{"compound": "tetragonal Pt₂Au", "space_group": "I4/mmm, #139", "system": "(110)-oriented surface, 4.0 Å film", "method": "HSE06", "density of states within about 0.2 eV of the Fermi level [states/eV per atom]": 0.956}
{"compound": "CdHg4Se4Te", "space_group": "I-4m2", "method": "Stillinger-Weber (force field)", "lowest optical phonon at the zone centre (negative if imaginary) [cm⁻¹]": 34.83}
{"compound": "Co5Al6", "space_group": "C2/m", "system": "Cd substituting for Al (12-fold site), 1 in 18", "method": "r2SCAN", "density of states within about 0.4 eV of the Fermi level [states/eV per atom]": 0.415}
{"compound": "Mg2RhIn3", "space_group": "Pmma", "system": "neutral O interstitial, 24-atom cell", "method": "r2SCAN", "density of states within about 0.4 eV of the Fermi level [states/eV per atom]": 0.346}
{"compound": "tetragonal Sc₂NbSi₂", "space_group": "P4/mbm, #127", "system": "Zr replacing Nb (Zr_Nb), 1 in 6", "method": "r2SCAN+SOC", "density of states within about 0.4 eV of the Fermi level [states/eV per atom]": 0.770}
{"compound": "orthorhombic Ni₅CuGe₂", "space_group": "Pbam, #55", "system": "Si replacing Ge (Si_Ge), 1 in 8", "method": "r2SCAN+SOC", "remark": "doubtful: it includes the strain energy of another functional's geometry", "substitution energy [eV]": -0.7}
{"compound": "monoclinic Ba₂ThAg₂Se₅", "space_group": "C2/m, #12", "system": "(100)-oriented surface, 19.0 Å film", "method": "HSE06", "electron affinity [eV]": 3.0}
{"compound": "W6Ag", "space_group": "R-3", "method": "mTASK", "calculated band gap [eV]": 0.0}
{"compound": "monoclinic Cd₃HgZn₃Te₇", "space_group": "Cm, #8", "system": "Mn replacing Zn (Mn_Zn) (site 2 of 3), 1 in 9", "method": "PBEsol", "net spin moment of the cell [μB]": 5, "largest spin moment on one atom [μB]": 4.217}
{"compound": "Hf2Fe3Sn", "space_group": "P63/mmc", "system": "(10-10) surface, 4.4 Å film", "method": "r2SCAN", "remark": "doubtful: it includes the strain energy of another functional's geometry", "surface energy [J/m2]": 2.4}
{"compound": "monoclinic ordered Cs₀.₂₅Rb₀.₂₅K₀.₅Cl", "space_group": "P2/m, #10", "method": "r2SCAN", "lattice constant a [Å]": 8.008, "lattice constant b [Å]": 4.614, "lattice constant c [Å]": 8.075}
{"compound": "rhombohedral K₃Ir₂O₆", "space_group": "R3̄, #148", "system": "neutral Ir vacancy (V_Ir) (site 2 of 3), 44-atom cell", "method": "HSE06", "calculated widest gap near the Fermi level [eV]": 1.202, "calculated gap between filled and empty levels [eV]": 1.202, "net spin moment of the cell [μB]": 3}